DFT results

At the PBE level, Na$_3$CuI$_4$ (space group R$\bar{3}$m) (at p = 0.5 GPa) shows a ΔV/V$_0$ of -2.330 %. According to PBE, HfTi$_2$Ni$_3$Sn$_3$ (space group Imm2) (uniaxial [001] strain of +0.8%) has a maximum distance from Ni to its first-shell neighbors of 2.663 angstrom and a strain averaged over the two transverse directions of -0.197 %. At the PET-OMat-S (machine-learned potential) level, LaTaO4 (space group P2/c) (+2.25% shear strain between [001] and [010]) shows a strain energy E$_s$ of 1.395 meV atom⁻¹ and a shear stress of 1.423 GPa. According to PET-OMAD-S (machine-learned potential), Y$_6$InAlN$_8$ (space group C2/m) (uniaxial [100] strain of +0.75%) (remark: without LO-TO splitting) has a maximum zone-center phonon frequency (no LO-TO splitting) of 599 cm⁻¹. According to MACE-MPA-0+D3(BJ) (machine-learned potential), Hf$_2$SSe$_3$ (space group P3m1) has an atomic volume of 23.3 A^3/atom. At the MS2 level, Mg$_3$ScAg$_4$ (space group Im$\bar{3}$m) shows a calculated band gap of 0.00 eV. Experiment gives CoFe (CuZn type, Pm-3m) a saturation moment per atom of 2.35 μB (0 K, ordered state). According to PBE, CoFe (space group R$\bar{3}$m) has a magnetic moment of 1.95 μB per atom. According to PBEsol, AgCu$_2$Sn (space group Pmn2$_1$) has a maximum distance from Cu to its first-shell neighbors of 3.065 angstrom.